Computed values

In2Ga3AlN6 (space group Cm); LDA (remark: doubtful: it includes the strain energy of another functional's geometry); formation energy -0.72 eV/atom
InGa2AlAs4 (space group R3m); GGA-PBE; formation energy -0.33 eV/atom
Ge2SbPTe5 (space group P3m1); rev-vdW-DF2; formation energy -0.02 eV/atom
BaSrHgAs2 (space group P3m1); PET-MAD-S 1.6 (machine-learned potential); formation energy -0.95 eV/atom
Cd2Ge2N3I3 (space group R3); r²SCAN; formation energy 0.15 eV/atom
ScInGaN3 (space group C2/c); r²SCAN; formation energy -0.69 eV/atom
Sc2InAl2N5 (space group R3m); GGA-PBE (remark: doubtful: it includes the strain energy of another functional's geometry); formation energy -1.27 eV/atom
FeNiSbI (space group P3m1); PET-OMat-S (machine-learned potential) (remark: doubtful: it relaxed to a cell whose proportions differ from the given one's by over 8%); formation energy 0.18 eV/atom